MACE-MPA-0+D3(BJ) (machine-learned potential) run on AsCa2PS6 (R3, No. 146), +1% (0001) biaxial strain, out-of-plane dimension fixed finished: strain energy = 1.354 meV per atom, average in-plane stress (tensile positive) = 0.913 GPa
GGA-PBEsol run on CuAg2C3N3S3 (Cm), +3.6% biaxial strain in the (001) plane, other dimensions held finished: strain energy = 9.465 meV per atom, average in-plane stress (tensile positive) = 1.944 GPa
GGA-PBEsol run on tetragonal C2Sr (I4/mmm, No. 139), (001) plane strained biaxially by -1.5% finished: strain energy = 3.658 meV per atom, average in-plane stress (tensile positive) = -1.980 GPa
PET-OMat-S (machine-learned potential) run on C3Ga4 (R-3m, No. 166), (0001) plane strained biaxially by +0.8% finished: strain energy = 1.747 meV per atom, average in-plane stress (tensile positive) = 2.695 GPa
PET-MAD-S 1.6 (machine-learned potential) run on Li3N (Pm-3m, No. 221), uniaxial [001] strain of +1% finished: strain energy = 0.508 meV per atom, stress along the uniaxial loading direction (positive for tension) = 1.104 GPa
GGA-PBEsol run on BrFr6ISe2 (P-6m2, No. 187), +2% (0001) biaxial strain, out-of-plane dimension fixed finished: strain energy = 2.081 meV per atom, average in-plane stress (tensile positive) = 0.281 GPa
r²SCAN run on Ga4InSb5 (R3m, No. 160), (0001) plane strained biaxially by -1.2% finished: strain energy = 3.158 meV per atom, average in-plane stress (tensile positive) = -1.433 GPa
GGA-PBEsol run on In2LiSbTe2 (I-4m2, No. 119), +1.5% (110) biaxial strain, out-of-plane dimension fixed finished: strain energy = 2.886 meV per atom, average in-plane stress (tensile positive) = 0.901 GPa
BLYP+D3(BJ) run on Bi2CaO6 (P-31m, No. 162), (0001) plane strained biaxially by -1% finished: strain energy = 1.815 meV per atom, average in-plane stress (tensile positive) = -1.941 GPa
MACE-MPA-0 (machine-learned potential) run on InKO2 (P6_3/mmc, No. 194), (11-20) plane strained biaxially by +2% finished: strain energy = 5.714 meV per atom, average in-plane stress (tensile positive) = 2.931 GPa
r²SCAN run on Cd4SSe2Te (R3m, No. 160), (10-10) plane strained biaxially by +1% finished: strain energy = 1.295 meV per atom, average in-plane stress (tensile positive) = 0.701 GPa
GGA-PBEsol run on AgCuMgSnTe4 (I-4, No. 82), uniaxial [001] strain of -2% finished: strain energy = 0.993 meV per atom, stress along the uniaxial loading direction (positive for tension) = -0.505 GPa
PET-OMAD-S (machine-learned potential) run on Nb8Ni3Ru (C2/m), -2% biaxial strain in the (001) plane finished: strain energy = 8.072 meV per atom, average in-plane stress (tensile positive) = -4.361 GPa
r²SCAN run on Ba4SrTe5 (R-3m, No. 166), [0001] axis strained by +3.6%, remaining dimensions unchanged finished: strain energy = 8.258 meV per atom, stress along the uniaxial loading direction (positive for tension) = 1.703 GPa
HISS run on BaGa (R-3m, No. 166), uniaxial [11-20] strain of +3% finished: strain energy = 5.463 meV per atom, stress along the uniaxial loading direction (positive for tension) = 1.628 GPa
SCAN+rVV10 run on AlAs2B (Pmm2, No. 25), (001) plane strained biaxially by -3% finished: strain energy = 20.13 meV per atom, average in-plane stress (tensile positive) = -6.279 GPa
HSE run on C3GeSi5Sn3 (Cm, No. 8), +3% (001) biaxial strain, out-of-plane dimension fixed finished: strain energy = 26.13 meV per atom, average in-plane stress (tensile positive) = 7.193 GPa
PET-OMat-S (machine-learned potential) run on Nb5Hf (C2/m), -1% uniaxial strain along [100] finished: strain energy = 0.516 meV per atom, stress along the uniaxial loading direction (positive for tension) = -0.893 GPa
HSE run on A15 GeNb3, uniaxial [110] strain of +0.75% (remark: doubtful) finished: strain energy = -2.280 meV per atom
r²SCAN run on O12Se3Te (P2, No. 3), shear strain of +3% between the [001] and [010] directions finished: strain energy = 2.499 meV per atom, shear stress τ = 2.417 GPa
GGA-PBEsol run on KMg4Sb3 (R-3m, No. 166), (0001) plane strained biaxially by +3% finished: strain energy = 12.90 meV per atom, average in-plane stress (tensile positive) = 2.185 GPa
HSE run on InGa4As2Sb3 (R3m), +1.5% uniaxial strain along [0001] finished: strain energy = 2.075 meV per atom, stress along the uniaxial loading direction (positive for tension) = 1.594 GPa
LDA run on cubic S2Ti (Fd-3m, No. 227), (110) plane strained biaxially by -0.75% finished: strain energy = 0.883 meV per atom, average in-plane stress (tensile positive) = -0.957 GPa
PET-MAD-S 1.6 (machine-learned potential) run on Fe2GaV (Fm-3m), -0.75% biaxial strain in the (001) plane finished: strain energy = 1.957 meV per atom, average in-plane stress (tensile positive) = -3.646 GPa
LDA run on CaFH3K2 (Immm, No. 71), (001) plane strained biaxially by +1% finished: strain energy = 0.860 meV per atom, average in-plane stress (tensile positive) = 0.766 GPa
r²SCAN run on BeCu2SnTe4 (I-4, No. 82), uniaxial [100] strain of -0.8% finished: strain energy = 0.264 meV per atom, stress along the uniaxial loading direction (positive for tension) = -0.388 GPa
PET-MAD-S 1.6 (machine-learned potential) run on CSi7 (Pmm2, No. 25), [010] axis strained by +2.4%, remaining dimensions unchanged finished: strain energy = 6.154 meV per atom, stress along the uniaxial loading direction (positive for tension) = 4.791 GPa
PBEsol+SOC run on Ge2O7Y2 (C2/m, No. 12), (001) plane strained biaxially by -1% finished: strain energy = 1.533 meV per atom, average in-plane stress (tensile positive) = -1.769 GPa
PET-MAD-S 1.6 (machine-learned potential) run on L12 TaCo3 (Pm-3m), -0.75% biaxial strain in the (001) plane finished: strain energy = 1.800 meV per atom, average in-plane stress (tensile positive) = -3.259 GPa
GGA-PBEsol run on AlPSi (P3m1, No. 156), uniaxial [0001] strain of -1.5% finished: strain energy = 2.286 meV per atom, stress along the uniaxial loading direction (positive for tension) = -2.380 GPa
MACE-MPA-0 (machine-learned potential) run on MgHfZnGa (Pmmm), +0.75% biaxial strain in the (010) plane finished: strain energy = 0.845 meV per atom, average in-plane stress (tensile positive) = 0.994 GPa
r²SCAN run on alpha-cristobalite O2Si, uniaxial [001] strain of +1% finished: strain energy = 0.197 meV per atom, stress along the uniaxial loading direction (positive for tension) = 0.429 GPa